Simulation summary

Calculations on the recoil ejection of SiCl from the surface of Cl-terminated Si(100)-(2×1) (one Cl per dimer atom) (single MD trajectory, SiCl launched as one body with 9.442 eV at 25° to the outward normal in a random unobstructed azimuth, anchored by 3 Si-Si bonds, Si 1.94 Å under the highest atom, 1.18 nm² cell, 0 K) with r2SCAN molecular dynamics yield a maximum pull-back force F_max(SiCl) of 4.50 eV/Å, a distance risen by the SiCl when the restoring force peaks of 0.990 Å, a polar ejection angle θ of SiCl at the moment of escape of 39 deg, an in-plane centre-of-mass kinetic energy of the SiCl group as it comes free of 0.35 eV, an internal kinetic energy of SiCl at the moment of escape of 0.52 eV and a slab kinetic energy as SiCl clears the surface of 0.75 eV.